Computed values

CaCuBi(110) surface (F-43m), film 9.3 angstroms in thickness; PBEsol; average nearest-neighbour interatomic distance: 2.766 Å; z_max − z_min of the slab's atomic positions: 7.161 Å; min. internuclear distance: 2.686 Å
CsAgRuBr6 (P312); PET-OMat-S (machine-learned potential); c44: 3.94 GPa; Γ-point frequency of the computational cell's topmost phonon branch: 222.6 cm^-1; Poisson's ratio (Hill): 0.356; polycrystalline longitudinal sound velocity: 1.986 km/s; polycrystalline transverse sound velocity: 0.940 km/s; Debye temperature derived from elastic moduli: 92.77 K
Ce2Si7 (Cmmm), indium-on-silicon substitution (4-fold site), substituted fraction x = 1/28; HSE06; density of states N(E) averaged over approximately E_F ± 0.4 eV: 0.564 states/eV per atom
CaLaAgTe3 (Cmcm); MACE-MPA-0 (machine-learned potential); formation energy: -1.24 eV/atom
LaAuZnAs2 (P3m1); PBEsol (remark: doubtful: the cell is unstable against strain in DFT); c11: 141.2 GPa; c12: 51.99 GPa; c13: 46.85 GPa; c33: 129.5 GPa; c44: -41.53 GPa
Y8GeAs4S3 (R-3m), neutral yttrium vacancy defect (next to 3 As, 1 Ge and 2 S), calculated in a cell of 32 atoms; r2SCAN; density of states N(E) averaged over approximately E_F ± 0.4 eV: 0.206 states/eV per atom
SrPtAgGa2(100) surface (P4/nmm), film 6.6 angstroms in thickness; r2SCAN; average nearest-neighbour interatomic distance: 2.660 Å; z_max − z_min of the slab's atomic positions: 4.742 Å; min. internuclear distance: 2.458 Å
V2Au(001) surface (C2/m), film 11.8 angstroms in thickness; MACE-MPA-0 (machine-learned potential); surface formation energy: 1.35 J m-2